Computed values

Hg at the Ga position in zinc-blende GaP (F-43m, no. 216) (charge 0, spin 1/2, about Cs symmetry, nucleus: P with 3 Ga at 2.33 to 2.34 Å and 1 Hg at 2.54 Å, with the most spin) was studied in PBEsol on HSE06 geometries (remark: probably depends on the cell's size; sensitive to the k-mesh; the isotropic part lacks core polarization; in a test radical the isotropic part was over 25% off the all-electron value), where its ³¹P Fermi contact hyperfine constant equals 40.0 MHz and its b(³¹P) (A∥ = a + 2b) equals 43.8 MHz.